Calculated properties

Cs5Np2F12 (space group P-1) by r2SCAN+U -> number of 5p electrons per cesium atom in filled states 5.9, Cs 5p-band center vs. E_F (occupied states) -9.20 eV, number of 6d electrons per neptunium atom in filled states 1.1, Np 6d-band center vs. E_F (occupied states) -6.14 eV, number of 5f electrons per neptunium atom in filled states 3.8, Np 5f-band center vs. E_F (occupied states) -1.48 eV
Zr6Rh5Pd (space group Immm) by DFT-r2SCAN -> unscreened free-carrier plasma energy ħω_p 4.93 eV, lowest bare plasma energy over all polarisations 4.29 eV, lowest volume plasmon energy E_p 11.55 eV, plasmonic figure of merit −ε′/ε″ at 633 nm 0.55, solar-weighted absorptance of an optically thick sample 38 %, VLT (10 nm film) 46 %
SrB2Br8 (space group C2/c) by r2SCAN+rVV10 -> electron density-of-states effective mass 2.2 m_0, conduction-band effective DOS at room temperature 8.4e+19 per cm³, energy difference between the first and second conduction bands 0.03 eV, valence-band hole effective mass 12 m_0, hole density-of-states effective mass 16 m_0, hole effective density of states (Nv) at room temperature 1.5e+21 per cm³
C16H19NO (space group P-1) by r2SCAN+rVV10 -> electron density-of-states effective mass 7.6 m_0, conduction-band effective DOS at room temperature 5.3e+20 per cm³, energy difference between the first and second conduction bands 0.00 eV, valence-band hole effective mass 26 m_0, hole density-of-states effective mass 12 m_0, hole effective density of states (Nv) at room temperature 1e+21 per cm³
Fe2MoAl (space group Fm-3m) by DFT-r2SCAN -> mean Bader effective charge Q_B of Fe -0.74 e, mean Bader effective charge Q_B of Mo 0.04 e, mean Bader effective charge Q_B of Al 1.44 e
GaNpO4(OH)2 (space group P-1) by DFT-r2SCAN -> number of 4s electrons per gallium atom in filled states 0.5, normalized first moment of the occupied Ga 4s projected density of states about the VBM -6.62 eV, number of 4p electrons per gallium atom in filled states 0.7, normalized first moment of the occupied Ga 4p projected density of states about the VBM -4.34 eV, number of 6d electrons per neptunium atom in filled states 1.7, normalized first moment of the occupied Np 6d projected density of states about the VBM -3.62 eV
Ba3CeSe7 (space group Imm2) by r2SCAN+rVV10 -> volume per atom 31 Å3/atom
La2Au2Sn (space group P4/mbm) by DFT-r2SCAN -> imaginary dielectric function ε_2 (interband only) at 0.5 eV 45, imaginary dielectric function ε_2 (interband only) at 0.75 eV 35, imaginary dielectric function ε_2 (interband only) at 1 eV 33, imaginary dielectric function ε_2 (interband only) at 1.25 eV 32, imaginary dielectric function ε_2 (interband only) at 1.5 eV 25, imaginary dielectric function ε_2 (interband only) at 2 eV 18
BaMgSb2 (space group I4/mmm) by r2SCAN+rVV10 -> ratio of absorption cross-section to particle volume for a small sphere suspended in water at wavelengths of 400 to 700 nm 8.5 μm²/μm³, ratio of absorption cross-section to particle volume for a small sphere suspended in water at wavelengths of 700 to 1350 nm 16 μm²/μm³
Mo2Fe3Ge (space group R-3m) by DFT-r2SCAN -> Fe–Fe nearest-neighbor distance 2.38 Å, Fe–Ge nearest-neighbor distance 2.44 Å, Mo–Ge nearest-neighbor distance 2.80 Å
In4I3Cl (space group Cmmm) by r2SCAN+rVV10 -> In–Cl nearest-neighbor distance 3.17 Å, In–I nearest-neighbor distance 3.38 Å
Ni2TiSn (space group Fm-3m) by DFT-r2SCAN -> elastic constant C11 199 GPa, elastic constant C12 160 GPa, elastic constant C44 80.6 GPa